Simulation summary

* gaseous IrMeCl⁺, triplet, cation of: chloro(methyl)iridium: PBE0-D3(BJ)//ωB97X-D3(BJ) (remark: the singlet is spin-contaminated, so the true gap is probably about twice this) singlet–triplet splitting ΔE_ST (singlet minus triplet, no ZPE) 0.25 eV
* ZB gallium arsenide, Na-on-Ga substitution, charge -2, no free-carrier scattering, 1e20 defects/cm³: HSE06 (partly with r2SCAN force constants) + T-matrix and Boltzmann transport (remark: the same calculation in r2SCAN missed its lab check on dopants that give free carriers; the defect's scattering is probably a little low) mean inverse phonon lifetime at 0.5 THz from defect-induced force-constant changes alone 0.18 ns⁻¹, mean inverse phonon lifetime at 1 THz from defect-induced force-constant changes alone 8.9 ns⁻¹, mean inverse phonon lifetime at 1.5 THz from defect-induced force-constant changes alone 93 ns⁻¹, mean inverse phonon lifetime at 2 THz from defect-induced force-constant changes alone 100 ns⁻¹, mean inverse phonon lifetime at 3 THz from defect-induced force-constant changes alone 68 ns⁻¹, mean inverse phonon lifetime at 4 THz from defect-induced force-constant changes alone 20 ns⁻¹
* Ge:Sn (Fd-3m, [Sn] = 8.1×10²⁰ cm⁻³, 1.85% of Ge sites), periodic array of neutral dopants, at the undoped r2SCAN lattice, no spin-orbit coupling, conduction band edge taken at L: TASK on r2SCAN geometries (remark: not checked against measurements) number of free carriers per dopant atom in the host bands 0.00
* extra Sb atom in organosilicate glass (SiCOH), CH2 bridge fraction 25%, charge -1, Fermi level at mid-gap, mean over cells' lowest sites: DD-PBE0 on r2SCAN geometries (remark: not checked against measurements; the glass is a bond-switching model) solution energy relative to a free Sb atom 1.55 eV
* one Sn atom on a free-standing 1H-TaS2 sheet with an isolated Ta vacancy: rev-vdW-DF2 (remark: the same calculation in r2SCAN+rVV10 missed its lab check) binding energy at the global-minimum site with respect to the free atom, positive if bound 5.35 eV, saddle-point energy for passing through, measured from the free-atom limit -4.33 eV, energy change on moving one Sn atom from the bulk to its most stable site -2.06 eV, saddle-point energy for Sn permeation through the sheet, relative to bulk Sn -1.04 eV, energy change from an adatom on the pristine sheet to the most stable site -1.47 eV, energy relative to an adatom on the pristine sheet at the transition state for passing through -0.45 eV
* a (110) superlattice of rutile TiO2 and GeO2, 1 and 3 cation planes in turn, stress-free, space group Pmm2, the ideal rutile cell's axes a ≤ b, single domain at 0 K and fixed strain: DFT-PBEsol (remark: the same calculation in r2SCAN+rVV10 missed its lab check; functionals disagree on whether it's polar; the cell is polar, so this may be a frozen ferroelectric's response; undoped rutile TiO2 comes out much too soft) effective dielectric permittivity across the layers for a field swing of ±1 MV/cm 20.8, out-of-plane polarisation induced by a field of 1 MV/cm 1.76 μC/cm², energy-storage density W at E = 1 MV/cm (E ⊥ layers) 0.88 J/cm³
* reaction 3 [MoF5]2(g) → Mo(s) + 5 MoF6(g): r2SCAN+rVV10//rev-vdW-DF2 (remark: this method missed its lab check, putting depositions too far uphill) ΔE_elec of reaction 1.46 eV, Δ_rG at 200 °C, p_i = 1 bar for every gas 0.62 eV, Δ_rG at 300 °C, p_i = 1 bar for every gas 0.47 eV, Δ_rG at 400 °C, p_i = 1 bar for every gas 0.33 eV
* gaseous Rh(O2CH), name: (formato)rhodium: ωB97X-D3(BJ) shortest center-to-ligand Rh-O distance 2.217 Å, largest Rh–O separation between centre and ligand 2.222 Å, O-Rh-O bond angle 60 °
* reaction Ti(N(CH3)2)(NH3)* → Ti(HN(CH3)2)(NH2)* on N/Ti-terminated TiN(100): r2SCAN+rVV10//rev-vdW-DF2 (remark: this method puts whole depositions too far uphill) ΔE of reaction with adsorbates at infinite separation -0.09 eV
* pair of neutral Mn and Kr atoms in vacuum, lowest electronic state found, relative to the separate atoms: scalar-relativistic CCSD(T) (remark: not checked against measurements) interaction energy at a separation of 1.4 Å 24.69 eV, interaction energy at a separation of 1.6 Å 12.18 eV, interaction energy at a separation of 1.8 Å 6.149 eV, interaction energy at a separation of 2 Å 3.294 eV, interaction energy at a separation of 2.2 Å 1.892 eV, interaction energy at a separation of 2.4 Å 1.155 eV
* the gas-phase dissociation PF2Br⁺ → PFBr⁺ + F: ωB97M-V//ωB97X-D3(BJ) (remark: not checked against measurements) ΔE of dissociation at 0 K 3.37 eV
* Ga2LuPd in Cmcm, r2SCAN structure, axes a < c < b: LAK + Boltzmann transport with a constant mean free path (remark: not checked against measurements) transverse orbital magnetoresistance ratio averaged over three axes for field times mean free path of 100 T nm 0.90 %, transverse orbital magnetoresistance ratio averaged over three axes for field times mean free path of 1000 T nm 26 %, orbital LMR at B × MFP = 100 T nm (mean of three axes) 0.35 %, orbital LMR at B × MFP = 1000 T nm (mean of three axes) 10 %
* ZrCp2Cl2 adsorbed on α-cristobalite SiO2(101) with 4.9 single silanols per nm², coverage 0.61 per nm², intact: ωB97M-V//r2SCAN+rVV10 (remark: the same calculation in r2SCAN+rVV10 missed its lab check) E_ads (negative for stable adsorption) -0.98 eV
* H2S over Ir(111) partly covered by a (2×2) O adlayer of one-quarter monolayer in fcc threefold hollows, coverage 0.98 per nm², intact: RPBE (remark: not checked against measurements) E_ads (negative for stable adsorption) -0.67 eV
* baddeleyite-type hafnia, interstitial N atom, charge 0, spin 1/2, about C1 symmetry, nucleus: O with 3 Hf at 2.04 to 2.11 Å, 3.18 Å from the atom with the most spin: r2SCAN on HSE06 geometries (remark: the sign means little, as η is near 1) quadrupolar coupling constant χ of oxygen-17 0.84 MHz
* gaseous GeCl3(OiPr)⁻, doublet, anion of: trichloro(isopropoxy)germane: ωB97X-D3(BJ) shortest center-to-ligand Ge-Cl distance 2.245 Å, largest Ge–Cl separation between centre and ligand 2.388 Å, distance between Ge and O 1.791 Å, θ_min(Cl–Ge–Cl) 100 °, largest Cl–Ge–Cl bond angle 150 °, narrowest Cl–Ge–O angle 95 °
* H3PO4 attack on a VO(OH)2-OVO(OH)2 cluster representing V2O5 with V–O bond rupture in aqueous medium, 3 further explicit waters, etchant at 1 mol/L, a path on which the metal first binds the new group: ωB97M-V/SMD//B3LYP-D4 (remark: this method missed its lab check; the metal has fewer neighbors than in many solids, so may react far more easily than its film; the metal may hold too few waters; ωB97M-V's barriers on metals are below measured ones; forms with a further bridge, which can be much lower, were left out) ΔG‡ at 25 °C (maximum rise in G from the reactants or any prior minimum) 49.2 kJ mol⁻¹, log10 of the Eyring rate constant per bond (s⁻¹) at 25 °C and 1 M etchant 4.2
* monoclinic (P21/c) HfO2 with Si on 6.25% of the cation sites and uncompensated vacancies on 1.56% of the O sites, stress-free, one quasi-random Hf30Si2O63 cell: DFT-PBEsol (remark: not checked against measurements) mean static relative permittivity at constant strain 18.6, mean optical dielectric constant 4.97, smallest principal value of ε_r^S (static) 15.9, intermediate principal static dielectric constant at constant strain 18.9, largest principal static relative permittivity ε^S 20.9
* low-density a-InGaZnO4 model with ρ = 4.75 g·cm⁻³, O atom (bonded to 1 In and 2 Ga at 1.87 to 2.05 Å), defect-free, quenched sample 6: LAK on r2SCAN geometries (remark: such values missed their lab check; a learned potential made the glass) C_Q (e²qQ/h) of ¹⁷O 6.29 MHz
* Ti adatom on TiSi(010) (FeB-type, Si/Ti-terminated), ideal cut: DFT-PBEsol (remark: the same calculation in r2SCAN missed its lab check on pure metals' adatoms; its lowest form is Ti on Si's site plus Si adatom; may not be converged with the cell's size; uses lower magnetic states in which it wasn't relaxed; this ideal face wouldn't be stable in equilibrium) migration energy along [001] 1.80 eV, activation energy for diffusion along [001] (formation + migration), stoichiometric crystal at 300 °C 2.74 eV, height of the saddle point above the unreconstructed defect for motion along [001] 1.09 eV
* C replacing N in the TiN(001)/m-HfO2(010)/TiN(001) stack with 3.7 additional O per square nanometre, in the electrode's outer plane at interface 1, at a site bonded to 5 Ti, 9.4×10¹³ per cm²: DFT-r2SCAN (remark: one site in one model; not checked against measurements) energy to form the defect with electrons exchanged at the electrode Fermi level and atoms with graphite and free N2 molecules 2.21 eV
* Ni at the Rh/β-Si3N4 coincidence phase boundary, (111) plane of Rh against (0001) plane of β-Si3N4, most stable site, one solute atom per 1.56 nm², matched at 25:3 surface cells, rotated by 30°, Si3N4 strained by 2% and 2%: DFT-r2SCAN (remark: an idealized interface, with no sites tried inside the Si3N4) smallest Ni-Rh spacing around the Ni solute 2.51 Å, smallest Ni-N spacing around the Ni solute 3.21 Å, Bader charge of the Ni solute 0.31 e, Hirshfeld spin moment of the Ni solute 0.97 Bohr magnetons, Voronoi cell volume of the Ni solute 14.7 Å^3
* amorphous Si3N4 surface with 4.3 NH2 nm⁻² and 4.3 NH nm⁻², reaction N-H* + Ru(EtCp)(dmpd) → N-Ru(EtCp)* + Hdmpd (Ru(EtCp)(dmpd) = (2,4-dimethylpentadienyl)(ethylcyclopentadienyl)ruthenium), 1.16 nm² cell: r2SCAN+rVV10 (remark: its edge-sharing tetrahedra may be unusually reactive; one patch of a glass that a learned potential made; the slab has a lower form) length of the Ru-N bond created by the reaction, measured in the product 1.94 Å
* the aqueous cleavage of the Si-N bond of Si(NHSiH3)(OH)2-NHSiH3 (a cluster model of silicon nitride) by OH⁻, 3 further explicit waters, etchant at 1 mol/L, associative path: ωB97M-V/SMD//B3LYP-D4 (remark: this method missed its lab check) ΔE_el(separated reactants → product complex) -109.8 kJ mol⁻¹
* Ga_S in free-standing monolayer GaS: dielectric-dependent range-separated hybrid r2SCAN stable defect charge q (E_F = midgap) 0.00 e, most positive stable charge state 1 e, lower limit of the stable charge-state range -1 e
* N replacing O, plus added F, near the interface of an amorphous Al2O3 layer on amorphous InGaZnO4, 0.2 Å into the amorphous InGaZnO4 from interface 1: TASK (remark: one site in one model; a metastable level in HSE06; the glass itself may hold the carrier; includes a wider rearrangement of the stack; its depth differs with its charge; the same calculation in HSE06 missed its lab check) thermodynamic transition level ε(+4/+3) relative to the valence band maximum of amorphous InGaZnO4 2.27 eV, thermodynamic transition level ε(+3/+2) relative to the valence band maximum of amorphous InGaZnO4 1.57 eV
* RuAl(110) with 6.0 chlorine atoms per square nanometre on the terrace, etch step *AlCl + *Cl → AlCl2(g) (the Al is an adatom, and takes Cl from the terrace), 1.00 nm² cell: r2SCAN+rVV10 (remark: not checked against measurements; its electronic state is in doubt; r2SCAN+rVV10's magnetism here may be an artefact; the open-shell product is less sure) reaction energy to the separated products 3.98 eV, energy of the desorbed gaseous product relative to its adsorbed state 3.80 eV
* pair of neutral He and La atoms in vacuum, lowest electronic state found, head-on collision, by centre-of-mass energy: scalar-relativistic Hartree-Fock (remark: not checked against measurements) distance of closest approach r_0 at E = 1 eV 1.986 Å, distance of closest approach r_0 at E = 3 eV 1.667 Å, distance of closest approach r_0 at E = 10 eV 1.328 Å, distance of closest approach r_0 at E = 30 eV 1.009 Å, distance of closest approach r_0 at E = 100 eV 0.715 Å, distance of closest approach r_0 at E = 300 eV 0.4889 Å
* a single Ru adatom on W(110) with Al in a quarter of its top layer: DFT-PBEsol (remark: the same calculation in r2SCAN+rVV10 missed its lab check on metal adatoms; the added element's arrangement is assumed) adsorption energy relative to the free atom (negative = bound) -7.289 eV
* adsorbate-free CoSi2(111) cut to expose an intact Si-Co-Si sandwich layer, F atom (bonded to Si of the surface) of reacted hexafluorobutadiene (split into C4F5 (on Co and Si) and F (on Si)), coverage 0.91 per nm²: PBEsol ΔSCF on r2SCAN+rVV10 geometries (remark: not checked against measurements; other products may be lower) core-level shift (CLS) of F 1s, after addition of the surface's pre-adsorption work function, with respect to F bonded to C and 1.35 Å from its heavy neighbour in the free C4F6 molecule -3.93 eV
* cubic aluminum phosphide, Ti-on-Al substitution, charge +1: DFT-HSE06 Ti-P bond length (4 nearest P atoms) 2.39 Å, longitudinal force constant Φ_L(Ti–P) for the 4 P atoms nearest to Ti 8.1 eV/Å²
* conversion of Si3H8* and Cl* into SiH3SiH2SiH2* and HCl* over the silicon-terminated (10-11) facet of hexagonal MoSi2: r2SCAN+rVV10//rev-vdW-DF2 (remark: the same calculation in rev-vdW-DF2 missed its lab check; a lower path, on which other bonds change too, may exist) barrier height from the separately adsorbed reactants 1.81 eV